Computed values

HfGe₂TiO₈ [Imm2, orthorhombic] / DFT-PBEsol (remark: without LO-TO splitting) / highest Γ-point phonon frequency: 823 cm⁻¹
AlTi₂N [R-3m, rhombohedral] / DFT-PBEsol / density of states within about 0.2 eV of the Fermi energy: 0.460 states/eV per atom / Fermi-surface average of vF: 3.276 10⁵ m/s / Drude plasma energy ħω_p averaged over directions: 3.574 eV / intraband plasma energy for polarisation parallel to the basal plane: 3.506 eV / Drude plasma frequency for light polarized along c: 3.706 eV / directionally averaged resistivity–mean free path product: 15.61 10⁻¹⁶ Ω m²
cobalt phosphosulfide [Pmn2₁, orthorhombic], uniaxial [100] strain of +1% / MS-PBEl / strain-induced change in total energy: 0.875 meV atom⁻¹ / uniaxial stress (+ tensile, − compressive): 2.590 GPa
Al₂In [I4/mmm, tetragonal] / r2SCAN+SOC / density of states within about 0.2 eV of the Fermi energy: 0.418 states/eV per atom
Ba2SrLa3Ca6 [I4mm] / r2SCAN+SOC / density of states within about 0.4 eV of the Fermi energy: 1.419 states/eV per atom
Cu₂Sn₂AsBiSb₂ [C2, monoclinic] / AM05 / density of states within about 0.2 eV of the Fermi energy: 0.178 states/eV per atom
AsSeCl [P3m1, trigonal] / rev-vdW-DF2 (remark: without LO-TO splitting) / highest Γ-point phonon frequency: 272 cm⁻¹
half-Heusler BiPtDy / DFT-r2SCAN / total magnetic moment per atom: 1.63 μ_B/atom
Ag4Au2TaNbS8 [P-4m2], -3% biaxial strain in the (001) plane / DFT-PBEsol (remark: without LO-TO splitting) / highest Γ-point phonon frequency: 385 cm⁻¹
MgRbK₃As₂ [R3m, rhombohedral] / DFT-r2SCAN / calculated band gap Eg: 0.69 eV
AuPAs [P3m1, trigonal] / DFT-PBEsol (remark: doubtful) / Fermi-surface average of vF: 9.846 10⁵ m/s
Hg2SnGeAs4 [I-42m] / AM05 / calculated band gap Eg: 0.00 eV
cubic FeBaO₃, (111)-plane biaxial strain: -1.2% / DFT-PBEsol / density of states within about 0.2 eV of the Fermi energy: 0.227 states/eV per atom / spin polarisation in the vicinity of the Fermi level: -24.67 % / maximum local spin moment: 2.731 Bohr magnetons / strain-induced change in total energy: 4.015 meV atom⁻¹ / half-trace of the in-plane stress tensor (compression negative): -4.718 GPa
AlPt₂MgSr [I-4m2, tetragonal] / r2SCAN+SOC / enthalpy of formation: -0.92 eV atom⁻¹
BiPb₂SbSe₅ [Cm, monoclinic] / MS-B86bl / enthalpy of formation: -0.31 eV atom⁻¹
AgLaCs₂I₆ [P-3m1, trigonal] / r2SCAN+D4 / direction-averaged hole mass mh (harmonic mean): 1.232 m0